First-principles data

- polar Pca2₁ Hf₀.₅Zr₀.₅O₂ containing Gd on 6.25% of cation sites together with compensating O-site vacancies on 1.56% of O sites, σ = 0, Hf₁₅Zr₁₅Gd₂O₆₃ SQS (one configuration), monodomain, direction 1 = longest axis, direction 3 = +P defined from the fluorite structure: hybrid DFT (HSE06) (remark: not checked against measurements) C44 88 GPa, C55 74 GPa, C66 112 GPa
- orthorhombic Pca2₁ HfO₂, (111) film, +1% biaxial strain, single domain, axis 1 = long axis, axis 3 ∥ P (fluorite reference): r²SCAN+rVV10 (remark: not checked against measurements) C44 96 GPa, C55 92 GPa, C66 135 GPa